DFT results

orthorhombic Y2Fe2Rh2IrB4 (Fmmm); DFT-r2SCAN; Fermi-level DOS including spin-orbit effects: 0.38 per eV per atom; cohesive energy E_c including the spin-orbit interaction: 5.96 eV/atom